Computed values

HSE06 on r²SCAN geometries run on amorphous InGaZnO4 with a low mass density of 5.53 g cm⁻³, In atom (bonded to 5 O; 3.45 Å from the defect) at interstitial H (charge -1; as H on metal; nearest metals Ga at 1.5 Å, Ga at 2.5 Å, Zn at 2.8 Å, Ga at 3.3 Å and Ga at 3.4 Å) (remark: such values missed their lab check, which had only other elements; a learned potential made the glass; usually not the lowest form at this charge; includes a lasting rearrangement of the glass) finished: quadrupole coupling C_Q of ¹¹⁵In = 238 MHz
HSE06 on r²SCAN geometries run on amorphous In-Ga-Zn oxide (In:Ga:Zn = 3:1:1), In atom (bonded to 5 O; to 6 O without the defect; 3.01 Å from the defect) at an O vacancy holding one H (charge +1; as H on metal; the missing O was bonded to 1 In and 3 Zn; nearest metals Zn at 2.0 Å, Zn at 2.1 Å, Zn at 2.4 Å, In at 2.5 Å and In at 3.0 Å) (remark: such values missed their lab check, which had only other elements; a learned potential made the glass; the sign means little, as η is near 1) finished: quadrupole coupling C_Q of ¹¹⁵In = -247 MHz
LAK on r²SCAN geometries run on In-Zn-O in the amorphous phase (In:Zn at. ratio 1:1), In atom (bonded to 5 O; 3.71 Å from the defect) at an O vacancy holding one H (charge +1; as H on metal; the missing O was bonded to 4 In; nearest metals In at 2.1 Å, In at 2.1 Å, In at 2.4 Å, In at 2.5 Å and In at 3.6 Å) (remark: such values missed their lab check, which had only other elements; a learned potential made the glass) finished: quadrupole coupling C_Q of ¹¹⁵In = 353 MHz
LAK on r²SCAN geometries run on amorphous In-Ga-Zn oxide (In:Ga:Zn = 4:1:1), In atom (bonded to 5 O; 2.48 Å from the defect) at interstitial H (charge -1; as H on metal; nearest metals In at 1.8 Å, In at 2.5 Å, In at 2.9 Å, Zn at 3.3 Å and Zn at 3.5 Å) (remark: such values missed their lab check, which had only other elements; a learned potential made the glass; usually not the lowest form at this charge; includes a lasting rearrangement of the glass) finished: quadrupole coupling C_Q of ¹¹⁵In = 334 MHz
HSE06 on r²SCAN geometries run on a-In2O3, In atom (bonded to 6 O; to 5 O without the defect; 2.63 Å from the defect) at interstitial H (charge -1; as a hydroxyl; nearest metals In at 2.6 Å, In at 2.7 Å, In at 2.8 Å, In at 2.9 Å and In at 2.9 Å) (remark: such values missed their lab check, which had only other elements; a learned potential made the glass; it may ionize in a larger cell; metals trap two of the electrons, and in HSE06 such forms are almost never as stable as charge +1; includes a lasting rearrangement of the glass) finished: quadrupole coupling C_Q of ¹¹⁵In = -350 MHz
r²SCAN with semicore states run on amorphous 5:1:6 indium-gallium-zinc oxide, In atom (bonded to 5 O at 2.04 to 2.28 Å), defect-free quenched configuration #3 (remark: such values missed their lab check, which had only other elements; a learned potential made the glass) finished: quadrupole coupling C_Q of ¹¹⁵In = -266 MHz
r2SCAN run on amorphous 10:1:1 indium-gallium-zinc oxide, In atom (bonded to 5 O; 3.59 Å from the defect) at an O vacancy (charge 0; the missing O was bonded to 2 In and 1 Ga; nearest metals Ga at 1.8 Å, In at 2.1 Å, In at 2.6 Å, In at 3.1 Å and In at 3.2 Å) (remark: such values missed their lab check, which had only other elements; a learned potential made the glass; it may ionize in a larger cell; the sign means little, as η is near 1) finished: quadrupole coupling C_Q of ¹¹⁵In = -133 MHz, field-gradient asymmetry η = 1
LAK on r²SCAN geometries run on amorphous 2:1:1 indium-gallium-zinc oxide, In atom (bonded to 5 O and 1 H; to 6 O without the defect; 2.07 Å from the defect) at an O vacancy holding two H (charge +2; as one H on metal and a hydroxyl; the missing O was bonded to 2 In and 2 Zn; nearest metals Zn at 1.9 Å, In at 2.2 Å, In at 2.2 Å, Zn at 2.6 Å and Zn at 3.5 Å) (remark: such values missed their lab check, which had only other elements; a learned potential made the glass) finished: quadrupole coupling C_Q of ¹¹⁵In = -245 MHz
HSE06 on r²SCAN geometries run on amorphous 3:1:2 indium-gallium-zinc oxide, In atom (bonded to 5 O at 2.09 to 2.31 Å), defect-free quenched configuration #2 (remark: such values missed their lab check, which had only other elements; a learned potential made the glass) finished: quadrupole coupling C_Q of ¹¹⁵In = -222 MHz
HSE06 on r²SCAN geometries run on amorphous In-Ga oxide (In:Ga = 3:1), In atom (with a share of the trapped electrons; neighbours O at 2.04, 2.10 and 2.13 Å; nearest metal Ga at 2.50 Å; 3.95 Å from the defect) at interstitial H (charge -1; as a hydroxyl; nearest metals Ga at 2.5 Å, Ga at 2.5 Å, In at 2.5 Å, In at 2.6 Å and In at 2.7 Å) (remark: such values missed their lab check, which had only other elements; a learned potential made the glass; metals trap two of the electrons, and in HSE06 such forms are almost never as stable as charge +1) finished: quadrupole coupling C_Q of ¹¹⁵In = 376 MHz, field-gradient asymmetry η = 0.75
r²SCAN with semicore states run on amorphous 4:2:3 indium-gallium-zinc oxide, In atom (bonded to 5 O at 2.05 to 2.25 Å) (the lower in coupling of 2 such), defect-free quenched configuration #6 (remark: such values missed their lab check, which had only other elements; a learned potential made the glass) finished: quadrupole coupling C_Q of ¹¹⁵In = 158 MHz
LAK on r²SCAN geometries run on amorphous In-Ga-Zn oxide (In:Ga:Zn = 2:1:2), In atom (bonded to 5 O at 2.06 to 2.21 Å), defect-free, quenched sample 2 (remark: such values missed their lab check, which had only other elements; a learned potential made the glass) finished: quadrupole coupling C_Q of ¹¹⁵In = 115 MHz